DFT results

compound  space group  case  method  remark  result
YScInN3  P3m1  -  PBEsol  doubtful  hole effective mass mh* harmonically averaged over directions 0.413 m_0
Na2PtO2  #71  +1.2% biaxial strain in the (001) plane  LDA  doubtful  hole effective mass mh* harmonically averaged over directions 2.377 m_0
AlBiFe2O6  R3  +0.75% uniaxial strain along [0001]  SCAN  -  hole effective mass mh* harmonically averaged over directions 1.411 m_0; maximum spin magnetic moment on a single atom 3.968 μB
AgAuI2  #156  -  PBE+D3(BJ)  doubtful  hole effective mass mh* harmonically averaged over directions 0.951 m_0
Sn4SiGe3N8  #1  on the lattice of Zn4SiGe3N8  PBE  -  hole effective mass mh* harmonically averaged over directions 0.413 m_0
Na3ScF6  #225  -  PBEsol  doubtful  hole effective mass mh* harmonically averaged over directions 3.688 m_0
Sr2SiCO6  #155  -  PBE  doubtful  hole effective mass mh* harmonically averaged over directions 5.234 m_0
ZrSi5N8  #82  -  PBEsol  doubtful  hole effective mass mh* harmonically averaged over directions 1.566 m_0
Mo2SSe3  #156  -  GFN1-xTB (tight binding)  doubtful: it relaxed to a cell whose proportions differ from the given one's by over 8%  hole effective mass mh* harmonically averaged over directions 1.253 m_0
anatase-type SnO2  -  -  vdW-DF2  doubtful  hole effective mass mh* harmonically averaged over directions 5.334 m_0
Rb2MoO4  C2/m  +1% uniaxial strain along [100]  PBE  -  hole effective mass mh* harmonically averaged over directions 4.210 m_0; strain-induced change in total energy 0.166 meV atom⁻¹; stress along the uniaxial loading direction (positive for tension) 0.307 GPa
Ga4TeSe3  #156  -  PBE+D3  -  hole effective mass mh* harmonically averaged over directions 0.179 m_0
CsBi  #14  +2.25% shear strain between [001] and [010]  PBE  -  hole effective mass mh* harmonically averaged over directions 0.519 m_0; strain-induced change in total energy 0.402 meV atom⁻¹; τ_shear 0.114 GPa
W2TeO9  Cmmm  at 10 GPa  PBE  doubtful  hole effective mass mh* harmonically averaged over directions 1.647 m_0
HfZrGe2O8  #47  -  PBEsol  -  hole effective mass mh* harmonically averaged over directions 2.080 m_0
MgCdGeSiO6  #146  -  r²SCAN  -  hole effective mass mh* harmonically averaged over directions 2.022 m_0